DFT results

LDA (VWN) gives FeIr3 (P4/mmm) a magnetic moment per atom of 0.0 μ_B/atom.
HSE03 gives Cd2Mn2SeTe3 (P3m1) (remark: not the ground state) a magnetic moment per atom of 1.2 μ_B/atom.
DFT-PBEsol gives Na2InRhCl6 (R3) a magnetic moment per atom of 0.2 μ_B/atom.
PBEsol+SOC gives trigonal O₆Ru₂Si (P3̄1m, No. 162) a magnetic moment per atom of 0.1 μ_B/atom.
optB86b-vdW gives cubic CoFe₂ (Fd3̄m, No. 227) a magnetic moment per atom of 1.8 μ_B/atom.
AM05 gives rhombohedral Al₃FeTaZr (R3m, No. 160) a magnetic moment per atom of 0.3 μ_B/atom.
HISS predicts that rhombohedral Ni₃Pt₂ (R3̄m, No. 166) has a magnetic moment per atom of 0.8 μ_B/atom.
DFT-HSE06 gives Mn4SSe3 (Cm) (on the lattice of Zn4SSe3) a magnetic moment per atom of 2.5 μ_B/atom.
HSEsol gives NbRhCo4 (F-43m) a magnetic moment per atom of 1.3 μ_B/atom.
HISS predicts that tetragonal CoNi₂Pd (P4/mmm, No. 123) (remark: doubtful: it relaxed to a cell whose proportions differ from the given one's by over 8%) has a magnetic moment per atom of 1.1 μ_B/atom.
optB88-vdW+U+SOC gives hexagonal AuNd₂Si₂Zn (P6̄m2, No. 187) (under an applied pressure of 2 GPa) a magnetic moment per atom of 1.1 μ_B/atom.
DFT-PBEsol gives tetragonal Cu₄FeS₄ (I4̄2m, No. 121) (under an applied pressure of 3 GPa) a magnetic moment per atom of 0.4 μ_B/atom.
rSCAN gives tetragonal CMn₂ (I4/mcm, No. 140) a magnetic moment per atom of 1.7 μ_B/atom.
DFT (LDA) predicts that orthorhombic Cu₂GeO₄ (Fddd, No. 70) (+2% (110) biaxial strain) has a magnetic moment per atom of 0.0 μ_B/atom.
DFT (LDA) gives rhombohedral CsF₆Fe (R3̄m, No. 166) a magnetic moment per atom of 0.4 μ_B/atom.
HISS predicts that tetragonal EuZn (P4/mmm, No. 123) has a magnetic moment per atom of 0.0 μ_B/atom.